With rev-vdW-DF2, we obtain for the reaction CHC* → CH* + C* on Al/Sc-terminated Al3Sc(111) precovered with 13.8 Al per nm² (periodic surface cell of 1.16 square nanometres) (remark: not checked against measurements) a ΔE_r (each adsorbed species calculated separately) of -0.91 eV.
With optB88-vdW//rev-vdW-DF2, we obtain for CHNH* dissociation into CNH* + H* on ScSi(010) (Sc/Si termination, c < a < b setting) (remark: not checked against measurements) a ΔE_r (each adsorbed species calculated separately) of -0.05 eV.